crystal; symmetry; case; theory; remark; result
ZnO(11-20) grown on Bi2MoO6(100); -; -; r²SCAN+rVV10 with HSE06 band edges; -; "valence offset (film less substrate) 0.152 eV; conduction offset (film less substrate) -0.371 eV"
SrO(100) grown on Hf2N2S(0001), fit 2; -; -; r²SCAN+rVV10 with HSE06 band edges; -; "valence offset (film less substrate) -2.18 eV; conduction offset (film less substrate) 0.841 eV"
SnO2(101)/Si2N2O(100) stack, fit 2; -; -; r²SCAN+rVV10; -; shortest distance across 1.69 Å
CaWO4(001)/Ag2ZnSnS4(001) stack; -; -; r²SCAN+rVV10; -; "work of separation 0.512 J/m²; shortest distance across 2.53 Å; interface dipole -0.135 eV"
Ru(0001) deposited on C-terminated WC(0001) (tungsten carbide structure); -; -; r²SCAN+rVV10; -; "work of separation 6.41 J/m²; work of adhesion (at most twice the metal's surface energy) 6.41 J/m²; contact angle 12.6 degrees; spacing 1.48 Å"
LaCu2(10-10)/HfN(100) stack; -; -; r²SCAN+rVV10; -; "work of separation 2.33 J/m²; shortest distance across 2.01 Å; contact potential 1.86 eV"
MgO2H2(0001) with a PtSb(10-10) overlayer; -; -; r²SCAN+rVV10 with HSE06 band edges; this method failed a lab check: a barrier's change between two metals on one substrate; "electron barrier 4.95 eV; hole barrier 1.59 eV"
R-3m Bi2Se3(0001) on R3c Ag3AsSe3(11-20); -; -; r²SCAN+rVV10 with HSE06 band edges; -; "valence offset (film less substrate) -1.11 eV; conduction offset (film less substrate) -2.23 eV"
PbI2(0001) [4H polytype]/rhombohedral Al2O3(01-12) stack, fit 2; -; -; r²SCAN+rVV10; -; "work of separation 0.265 J/m²; shortest distance across 3.24 Å; interface dipole -0.129 eV"
Sc3N2; P-3m1; partner: GaN(10-10); r²SCAN+rVV10; -; work of adhesion to GaN(10−10) by r2SCAN+rVV10 3.68 J/m²
hexagonal Nb3N2; P6_322; -; r²SCAN+rVV10; -; "density 8.25 g/cm³; energy above competing phases 55 meV/atom; cohesive energy 7.15 eV/atom; states at Fermi level 0.45 per eV per atom"
hexagonal W2Ni3P; P6_3/mmc; -; r2SCAN meta-GGA; the magnetic order is undecided; "largest atomic moment 0.38 μB; magnetisation 0.20 T; size of the spin polarisation at Fermi level 47 %; lead of parallel spins over the best other order 1 meV per magnetic atom"
ScS(100)/CuTe(001) stack; -; -; r²SCAN+rVV10; -; "work of separation 0.688 J/m²; shortest distance across 2.97 Å; contact potential -1.95 eV"
BaS(100) with a PrMg(100) overlayer; -; -; r²SCAN+rVV10 with HSE06 band edges; "this method failed a lab check: a barrier's change between two metals on one substrate; 4f levels left out"; "electron barrier 0.147 eV; hole barrier 2.92 eV"
(113) orthorhombic V5B6 surface; Pmma; -; r2SCAN meta-GGA; -; surface energy 3.20 J/m²
I41/amd TiO2(112) on I4/mmm Sr2TiO4(001); -; -; r²SCAN+rVV10 with HSE06 band edges; -; "valence offset (film less substrate) -2.08 eV; conduction offset (film less substrate) -2.02 eV"